Simulation summary

formula	case	method	remark	result
bare (111) face of copper	reaction [C6H5N]H* + Ta(NMe2)5 → [C6H5N]Ta(NMe2)4* + HNMe2 (Ta(NMe2)5 = pentakis(dimethylamido)tantalum) at a full inhibitor layer of aniline (bound by aniline → C6H6N* + ½ H2; 5.4 per nm²), surface cell area 1.48 nm², p = 10 Pa	transition-state theory on rev-vdW-DF2//r²SCAN+rVV10	not checked against measurements; a lower path may exist; an inhibitor lifts off the surface, over an unknown barrier; from a constrained structure, not a true saddle; includes a rearrangement of the surface; its electronic state is in doubt; with estimated vibrations	log10 k_fwd (k_fwd in s⁻¹, adsorbed reactant) at 250 °C -64.5
bare TiN(100)	reaction [CH3O3S]* + MoCl5 → Cl* + [CH3O3S]MoCl4* at a full inhibitor layer of methanesulfonic acid (bound by MeSO3H → CH3SO3* + ½ H2; 5.6 per nm²), less one molecule per cell,, 1.78 nm² cell	optB88-vdW//r²SCAN+rVV10	not checked against measurements; from a constrained structure, not a true saddle; the adsorbed precursor is ionized, so this holds only at about one per cell	activation barrier relative to the adsorbed state 4.06 eV
α-cristobalite SiO2(101) surface with a single-silanol density of 4.9 nm⁻²	(1-ethyl-1,4-cyclohexadiene)(ethylbenzene)ruthenium adsorbed, surface cell area 1.63 nm², p = 10 Pa	transition-state theory on optB88-vdW//r²SCAN+rVV10	not checked against measurements	lg θeq for molecular adsorption at 250 °C, with no reactions considered -4.7
a-HfO2 (6.7 OH/nm²)	reaction O-H* + Hf(NMe2)4 → O-Hf(NMe2)3* + HNMe2 (Hf(NMe2)4 = tetrakis(dimethylamido)hafnium) at a full inhibitor layer of butanoic acid (bound by nPrCOOH + OH* → C4H7O2* + H2O; 5.0 per nm²), less one molecule per cell,, in-plane cell area 1.19 nm²	rev-vdW-DF2//r²SCAN+rVV10	not checked against measurements; a surface atom is drawn up, over an unknown barrier; one patch of a glass that a learned potential made	energy of the adsorbed products relative to the separated reactants -0.39 eV; overall reaction energy, separated reactants to separated products -0.10 eV
O-precovered W(110) (θ = 0.5 ML, threefold hollows, 2×1 structure)	reaction Ru(tmm)(CO)3 → Ru(tmm)(CO)2* + CO* (Ru(tmm)(CO)3 = tricarbonyl(trimethylenemethane)ruthenium), surface cell area 1.13 nm², p = 10 Pa	transition-state theory on optB88-vdW//r²SCAN+rVV10	r2SCAN+rVV10 missed its lab check on sticking probabilities; a bond of the adsorbed molecule is much longer than in the gas; a lower path may exist; a lower, reacted state exists; the saddle may be that of another motion	Arrhenius activation energy of the reaction from the adsorbed state at 250 °C 0.18 eV; log10 k_fwd (k_fwd in s⁻¹, adsorbed reactant) at 250 °C 11.2; log10 of the gross forward rate per site in s⁻¹ at 250 °C, not corrected for the reverse reaction 2.7
bare (0001) face of ruthenium	reaction [C6H6N]* + Hf(MeCp)2Me2 → Me* + [C6H6N]Hf(MeCp)2Me* (Hf(MeCp)2Me2 = dimethylbis(methylcyclopentadienyl)hafnium) at a full inhibitor layer of aniline (bound by aniline → C6H6N* + ½ H2; 1.9 per nm²), less one molecule per cell,, in-plane cell area 1.57 nm²	rev-vdW-DF2//r²SCAN+rVV10	not checked against measurements	energy of the adsorbed products relative to the separated reactants -1.59 eV